bond cleavage in gaseous VS2⁻ yielding VS⁻ and a neutral S atom by ωB97M-V//ωB97X-D3(BJ) (remark: not checked against measurements; unsure, as CCSD(T) disagrees; a ground state's spin is unsure; spin-contaminated) => dissociation energy at 0 K 5.22 eV